Calculated properties

A C atom (in C9H17HfN2O3; bonded to H, 2 C and Hf; C-C 1.38 to 1.42 Å, C-Hf 2.52 Å) of the adsorbed product of the step O-Hf(C5H5)(NMe2)2* + O3 → O-Hf(NMe2)2(C5H5O3)* (earlier: HfCp(NMe2)3 binds at O-H and loses NMe2 as HNMe2) on hydroxylated (-111) surface of monoclinic HfO2 with 2.3 terminal and 2.3 bridging OH groups per nm² (at a coverage of 0.76/nm²) was studied in r²SCAN ΔSCF on r²SCAN+rVV10 geometries (remark: not checked against measurements; the product may have lower forms), where its C 1s ΔBE relative to C bound to H, 2 C and Hf in gaseous CpHf[N(CH3)2]3 equals 0.10 eV. B replacing Si at the coincidence interface between tetragonal MoSi2 (110) and body-centred cubic Ta (110) (1 solute per 1.06 nm², 3:7 surface unit cell match, twist angle 24.7°, Ta strain 1.4% and -3.1%) was studied in r2SCAN (remark: this method missed its lab check; an idealized interface, with no sites tried inside the Ta; the conductor would break within itself first), where its solute-induced change in the work of separation per solute atom in the Rice-Wang model, solute on the MoSi2 side after fracture (negative = embrittling) equals -0.16 eV and its shift in the work of separation per unit interface area due to segregation, for cleavage leaving the solute on MoSi2 equals -0.02 J m-2. cleavage of adsorbed Zn(N,N'-dimethylacetamidinate) into adsorbed Zn and adsorbed N,N'-dimethylacetamidinate on the Co(0001) facet (Me-amd: N,N'-dimethylacetamidinate) was studied in r²SCAN+rVV10//rev-vdW-DF2 (remark: this method puts whole depositions too far uphill), where its surface reaction energy ΔE, each adsorbate in its own cell equals -0.34 eV. polar orthorhombic (Pca21) HfO2 with La on 6.25% of the cation sites and compensating vacancies on 1.56% of the O sites ((001) film at +1% biaxial strain, one quasi-random Hf30La2O63 cell, uniform polarization reversal through the tetragonal structure) was studied in LDA (remark: not checked against measurements; the tetragonal structure is no minimum here, so the path may pass by others), where its barrier height for polarization switching equals 75.5 meV per formula unit, its energy of the switched state referenced to the as-built state, dopants staying on the same sites equals 40.0 meV per formula unit and its c-axis spontaneous polarization, half the polarization change on switching equals 47.5 μC/cm2. Within HSE06, the Ga-vacancy pair (Ga(Ti)–V(O)) in rutile (TiO2) (charge +2, spin 1/2, about C1 symmetry, nucleus: O with 2 Ti at 1.90 to 2.01 Å and 1 Ga at 1.95 Å, 2.68 Å from the atom with the most spin) is found to have an isotropic ¹⁷O hyperfine constant A_iso of -3.66 MHz, an anisotropic part b of the ¹⁷O hyperfine interaction (A∥ = a_iso + 2b) of -3.57 MHz, a ¹⁷O quadrupole coupling constant of -3.27 MHz, an asymmetry parameter of the electric-field-gradient (EFG) tensor of 0.67, a net unpaired spin inside the atomic Voronoi polyhedron of 0.017 electrons and a spin-up minus spin-down s occupation in the atom's PAW sphere of 0.001 electrons. MoSe2 (2H polytype, P63/mmc) containing 6.7×10²⁰ I atoms per cm³ on 2.08% of its Se lattice sites (bulk layered host at its undoped r2SCAN+rVV10 lattice constants, regularly spaced neutral dopants, without spin-orbit effects) was studied in r²SCAN on r²SCAN+rVV10 geometries (remark: not checked against measurements), where its undoped-host energy of the conduction valley 0.25 of the way from K toward H, measured from the CBM equals 0.179 eV, its doping-induced change in the separation from the CB minimum of the conduction valley at 0.25 of the way from K to H equals 0.089 eV, its energy separation of the K valence valley below the VBM in the pristine host equals 0.323 eV and its doping-induced change in the energy separation between the valence band maximum and the valence valley at K equals -0.013 eV. Within HSE06, the Li-Zn pair (Li(Ga)–Zn(Ga)) in GaN (ground-state structure at each charge state q) (remark: the pair may not be bound; not checked against measurements) is found to have a P_min (q = -2, EF at VBM), lowest principal value of the elastic dipole tensor Pij (P > 0 for expansion) of 3.1 eV, an elastic dipole tensor, middle principal component, q = -2, EF at VBM, positive if the defect expands the lattice of 5.0 eV and a largest elastic dipole eigenvalue at charge -2, Fermi energy at the valence-band maximum (positive if the lattice expands) of 8.0 eV. Diffusion of the Sb(C)-V(C) complex in C (No. 227) (path: the lowest for long-range travel, charge -1) was studied in HSE06 (remark: depends on the cell's size; the same calculation in r2SCAN missed its lab check), where its lowest eigenvalue of the saddle-point elastic dipole tensor relative to the orientation-averaged ground state (positive for lattice expansion) equals -29.3 eV, its middle principal value of the elastic dipole difference between the transition state and the orientational average of the ground state, positive for expansion equals 29.5 eV and its largest principal value of the saddle-point elastic dipole tensor relative to the orientationally averaged ground-state dipole tensor (positive for lattice expansion) equals 50.3 eV.